Simulation summary

| Formula | System | Method | Remark | Result |
|---|---|---|---|---|
| hydroxylated anatase TiO2(001) at a terminal OH coverage of 4.7 nm⁻² | C atom (in C9H21O3Ti; bonded to 3 H and C; one of 6 alike) of the adsorbed product of the step O-H* + Ti(OiPr)4 → O-Ti(OiPr)3* + iPrOH, coverage 0.78 per nm² | PBEsol ΔSCF on r2SCAN+rVV10 geometries | not checked against measurements; the real surface's full reconstruction is left out; the product may have lower forms | core-level C 1s binding-energy shift (relative to C bonded to 3 H and C in gaseous Ti(OiPr)4) -0.42 eV |
| hydroxylated monoclinic HfO2(-111), with 2.3 terminal OH and 2.3 bridging OH per nm² | C atom (bonded to 3 H and N; one of 4 alike) of intact adsorbed SiH2(NMe2)2, coverage 0.76 per nm² | PBEsol ΔSCF on r2SCAN+rVV10 geometries | not checked against measurements; a bond of the surface opens | core-level C 1s binding-energy shift (relative to C bonded to 3 H and N in gaseous SiH2(NMe2)2) -0.81 eV |
| clean Al(111) | C atom (in C6H5CoO; bonded to O and Co) of the adsorbed product of the step CoCp(CO)2 → Co(C5H5)(CO)* + CO*, coverage 0.91 per nm² | RPBE ΔSCF on r2SCAN+rVV10 geometries | not checked against measurements; the product may have lower forms | C 1s binding energy shift vs. C bound to O and Co in gaseous CpCo(CO)2 (adsorbate-free surface's work function added) -2.37 eV |
| pristine CoSi2(111) terminated by a complete Si–Co–Si triple layer | C atom (in C4CoO4; bonded to O and Co, and to Co and Si of the surface) of reacted Co2(CO)8 (split into 2 × C4CoO4 (on Co and Si)), coverage 0.91 per nm² | r2SCAN ΔSCF on r2SCAN+rVV10 geometries | not checked against measurements; other products may be lower | core-level C 1s binding-energy shift (relative to C bonded to O and Co in gaseous Co2(CO)8, a mean over 6 such atoms, after adding the adsorbate-free surface's work function) -3.03 eV; initial-state part of the C 1s shift (relative to C bonded to O and Co in gaseous Co2(CO)8, a mean over 6 such atoms, after adding the adsorbate-free surface's work function) 0.42 eV; final-state (screening) part of the C 1s shift (relative to C bonded to O and Co in gaseous Co2(CO)8, a mean over 6 such atoms, after adding the adsorbate-free surface's work function) -3.45 eV |
| hydroxylated (0001) slab of wurtzite ZnO (bridging OH: 5.6 nm⁻²) | C atom (in C3H7O; bonded to H, O and 2 C) of reacted iPrOH (split into C3H7O (on Zn) and H (on O)), coverage 0.92 per nm² | HSE06 ΔSCF on r2SCAN+rVV10 geometries | not checked against measurements; the slab has an unscreened polarization field; other products may be lower | C 1s core-level shift (CLS) vs. C bonded to H, O and 2 C in gas-phase iPrOH -2.69 eV |
| hydroxylated bixbyite In2O3(111), with 3.4 bridging OH per nm² | C atom (in C12H33HfN4; bonded to 2 H, N and C; C-N 1.49 Å, C-C 1.52 Å; one of 2 alike) of reacted Hf(NEtMe)4 (turned into C12H33HfN4 (with H from the slab, on O)), coverage 0.56 per nm² | r2SCAN ΔSCF on r2SCAN+rVV10 geometries | not checked against measurements; other products may be lower | C 1s binding energy shift relative to C bonded to 2 H, N and C in gas-phase Hf(NEtMe)4 -0.43 eV; ΔBE_initial(C 1s) vs. C bonded to 2 H, N and C in gaseous Hf(NEtMe)4 0.50 eV; screening contribution to the C 1s binding-energy shift relative to gas-phase tetrakis(ethylmethylamido)hafnium (C bonded to 2 H, N and C) -0.93 eV |
| pristine (-111) facet of m-ZrO2 | C atom (bonded to 3 H and C; one of 2 alike) of intact adsorbed iPrOH, coverage 0.75 per nm² | HSE06 ΔSCF on r2SCAN+rVV10 geometries | not checked against measurements | core-level C 1s binding-energy shift relative to C bonded to 3 H and C in gaseous iPrOH, a mean over 2 such atoms -0.36 eV |
| hydroxylated α-Al2O3(0001) (15.3 bridging OH/nm²) | C atom (bonded to N and 3 C) of intact adsorbed Ta(NtBu)(NMe2)3, coverage 0.73 per nm² | HSE06 ΔSCF on r2SCAN+rVV10 geometries | not checked against measurements | core-level C 1s binding-energy shift (relative to C bonded to N and 3 C in gaseous Ta(NtBu)(NMe2)3) -0.95 eV |
| amorphous SiO2 with 2.1 OSiMe3 and 2.1 OH per nm² | C atom (in C5H8O2; bonded to O and 2 C, and to C of the surface) of reacted acetylacetone (enol) (turned into C6H11O2 (with CH3 from the slab, on Si)), coverage 0.69 per nm² | HSE06 ΔSCF on r2SCAN+rVV10 geometries | not checked against measurements; one small patch, and a learned potential made the glass; the surface is metastable, as it has a lower form; other products may be lower | EB(C 1s) − EB(C 1s of Hacac gas, site bonded to O and 2 C with heavy atoms at 1.25, 1.43 and 1.50 Å) -1.50 eV |
| Ge(100)-(2×1), with one OH and one H on each dimer, and every OH on the same side of the row | C atom (in C6H18N3Ti; bonded to 3 H and N; one of 6 alike) of the adsorbed product of the step O-H* + Ti(NMe2)4 → O-Ti(NMe2)3* + HNMe2, coverage 0.78 per nm² | PBEsol ΔSCF on r2SCAN+rVV10 geometries | not checked against measurements; the product may have lower forms | C 1s binding energy shift with respect to C bonded to 3 H and N in gaseous tetrakis(dimethylamido)titanium, average of 8 such atoms -1.00 eV |
| β-Si3N4(0001) with 6.0 NH2 and 6.0 NH per nm² | C atom (in C9H24N3Zr; bonded to 2 H, N and C; one of 3 alike) of the adsorbed product of the step N-H* + Zr(NEtMe)4 → N-Zr(NEtMe)3* + HNEtMe, coverage 0.67 per nm² | r2SCAN ΔSCF on r2SCAN+rVV10 geometries | not checked against measurements; the product may have lower forms | core-level C 1s binding-energy shift relative to C bonded to 2 H, N and C in gaseous Zr(NEtMe)4 -1.35 eV; initial-state part of the C 1s shift (relative to C bonded to 2 H, N and C in gaseous Zr(NEtMe)4) -0.56 eV; final-state (screening) part of the C 1s shift (relative to C bonded to 2 H, N and C in gaseous Zr(NEtMe)4) -0.79 eV |
| SiO2/4H-SiC(1-100) | C atom (bonded to 3 Si at 1.78 to 1.79 Å; 3.4 Å from the defect's centre; 1.2 Å into the 4H-SiC from the interface) at interstitial C (charge -1; spin moment 1 μB; 1.2 Å into the amorphous SiO2 from the interface) in a stack | HSE06 ΔSCF | atoms' shifts narrowly missed their lab check; one small model of the interface; the mean of any spin-split line | C 1s BE shift vs. the same atom without the defect -3.85 eV |